Calculated properties

PBEsol on HSE06 geometries run on bixbyite In2O3 (space group Ia-3), N on O's site next to Si on In's site, charge +3, spin 1/2, on the In site with 6 O at a mean 2.19 Å, about C1 symmetry, nucleus: In with 6 O at 2.12 to 2.31 Å, 3.21 Å from the atom with the most spin (remark: the isotropic part lacks core polarization) finished: isotropic ¹¹⁵In hyperfine coupling a = 118 MHz, axial ¹¹⁵In hyperfine coupling b (A∥ = a + 2b) = 7.80 MHz
DD-PBE0 on HSE06 geometries run on IGZO (space group P2/m, No. 10), Si_Ga–Zn_Ga, Ga and Zn ordered in rows, charge +1, spin 1/2, about C1 symmetry, nucleus: In with 6 O at 2.16 to 2.23 Å, 4.63 Å from the atom with the most spin (remark: the isotropic part lacks core polarization) finished: isotropic ¹¹⁵In hyperfine coupling a = -16.2 MHz, axial ¹¹⁵In hyperfine coupling b (A∥ = a + 2b) = 0.42 MHz